First-principles data

| Compound | Space group | System | Method | Remark | Result |
|---|---|---|---|---|---|
| Ba2LaRuO6 | R-3 | Ga substituting for Ru, 1 in 4 | PBEsol+DMFT | not the ground state | largest long-lived d-shell local moment in the paramagnetic state 2.234 μ_B; largest instantaneous d-shell magnetic moment 2.581 μ_B |
| ordered Ba$_{0.5}$Ca$_{0.5}$ | P4/nmm | (001) surface plane, film 9.0 angstroms in thickness | r2SCAN+SOC | - | theoretical E$_g$ 0.00 eV |
| Hf3SnO8 | P2 | S substituting for O (site 1 of 4), 1 in 16 | hybrid DFT (HSE06) | - | unit cell dimension a 4.942 Å; unit cell dimension b 5.828 Å; unit cell dimension c 5.282 Å; average distance from the dopant site to its 3 nearest neighbors 2.418 Å; lattice volume change on a per-atom basis 4.153 % |
| GaMn$_4$CuSe$_8$ | I-4m2 | - | hybrid DFT (HSE06) | - | density of electronic states g(E) within roughly 0.4 eV on either side of the Fermi level 0.269 states/eV per atom; spin polarisation near the Fermi level 96.67 %; maximum atom-resolved spin moment 4.133 μ_B |
| Cs4ZnAs2 | R-3m | neutral Zn vacancy, 28-atom cell, from the pure elements | hybrid DFT (HSE06) | doubtful: it includes the strain energy of another functional's geometry | formation energy 1.70 eV |
| Pt$_2$IrZr | P4/mmm | neutral N interstitial (N$_{i}$), 32-atom supercell, referenced to the pure elements | BEEF-vdW | doubtful: it includes the strain energy of another functional's geometry | formation energy 2.46 eV |
| SnCdAg$_2$S$_2$Se$_2$ | C2 | neutral native Sn interstitial (Sn$_{i}$), 32-atom supercell, referenced to the pure elements | rev-vdW-DF2 | doubtful: it includes the strain energy of another functional's geometry | formation energy 0.86 eV |
| wolframite-type NiMoO4 | P2/c | - | hybrid DFT (HSE06) | not the ground state | magnetic moment 0.33 Bohr magnetons per atom |
| SnPb$_2$Mg$_2$S$_5$ | C2/m | Mg-site Al (Al$_{Mg}$), 1/6 substitution | DFT (r2SCAN) | - | theoretical E$_{LUMO}$ − E$_{HOMO}$ 0.000 eV |
| AlGaSc$_2$N$_4$ | P2/m | Al-site In (In$_{Al}$), 1/4 substitution | hybrid DFT (HSE06) | - | theoretical largest energy gap near the Fermi level 2.523 eV; theoretical E$_{LUMO}$ − E$_{HOMO}$ 2.523 eV |
| Ga$_4$Rh$_5$Ta | P4/mmm | (110) surface plane, film 4.1 angstroms in thickness | hybrid DFT (HSE06) | - | workfunction 4.61 eV |
| Ru$_2$Mo$_4$NbTi | R-3m | (10-10) surface plane, film 3.8 angstroms in thickness | DFT (r2SCAN) | - | mean nearest-neighbor separation 2.401 Å; slab thickness between the outermost nuclei 3.823 Å; shortest interatomic distance 2.211 Å |
| AlCu$_3$Ag$_4$ | R3m | - | SevenNet-0 (machine-learned potential) | - | bulk modulus K 98 GPa |
| CoRuTaMg | F-43m | neutral Ru-on-Mg antisite (Ru$_{Mg}$), 32-atom supercell, referenced to the pure elements | rVV10 | doubtful: it includes the strain energy of another functional's geometry | formation energy 1.62 eV |
| Ti4Fe3Pd | P4/mmm | Mn substituting for Fe (site 1 of 3), 1 in 12 | DFT (r2SCAN) | doubtful | density of electronic states g(E) within roughly 0.4 eV on either side of the Fermi level 0.756 states/eV per atom; spin polarisation near the Fermi level -12.14 %; net spin magnetisation per cell 7.412 μ_B; maximum atom-resolved spin moment 3.002 μ_B |
| Zn$_3$Cu$_2$ | Fdd2 | (100) surface plane, film 6.5 angstroms in thickness | DFT (r2SCAN) | doubtful: the cells may differ in a second way, such as a distortion that only some of them made, so their differences needn't come from the stated change | workfunction 4.76 eV |